Calculated properties

mono-Cl-terminated Si(100)-(2×1) (one Cl bonded to each dimer atom), etch step (*Si)2(*SiCl)GeCl + Cl(g) → (*Si)(*SiCl)GeCl2 + *Si• (Cl• breaking the Ge-Si back bond, from the Ge side; Ge in place of the reacting Si atom), simulation cell with a 1.18 nm² cross-section parallel to the surface | r2SCAN+rVV10 (remark: without the halogen atom's spin-orbit coupling) | zero-point correction to the adsorption energy before reaction 0.01 eV | zero-point correction to the reaction energy (from the separated reactants to the product) 0.02 eV